First-principles data

At the DFT (PBEsol) level, randomly placed F atoms on Al sites in Al (Fm-3m) (12.0 per 100 lattice sites) (remark: the lattice partly rebuilt itself on relaxing) shows a density of 2.63 g/cm³ and a volume change from the perfect crystal with as many sites (uncertain by 0.5 points or more) of 1.5 %. At the rev-vdW-DF2 level, solid In(C8H18PS2)3 (C8H18PS2 has SMILES CC(C)CP(=S)([S-])CC(C)C) (molecular crystal, space group R-3, 2 formula units per primitive cell) shows a density of 1.381 g/cm³, a lattice constant a of 14.400 Å, a lattice constant c of 29.842 Å and a lowest optical phonon wavenumber at Γ of 19 cm-1. At the r2SCAN+rVV10 level, Hf<sub>0.5</sub>Zr<sub>0.5</sub>O<sub>2</sub> in the tetragonal P42/nmc phase with 3.12% anion-site N substitution and compensating vacancies on 1.56% of the O sites (Hf<sub>16</sub>Zr<sub>16</sub>O<sub>61</sub>N<sub>2</sub> SQS supercell, one configuration, matched to the polar phase's (111) plane at +2% biaxial strain, own lowest-energy orientation) (remark: the tetragonal cell is distorted, and is tetragonal only on average) shows a density of 8.147 g/cm³ and an effective polar phonon frequency of 255 cm-1. According to DFT (PBEsol), randomly placed Zn atoms on Ta sites in Ta (Im-3m) (6.0 per 100 lattice sites) has a density of 16.7 g/cm³ and a volume change from the perfect crystal with as many sites (uncertain by 0.5 points or more) of -1.1 %.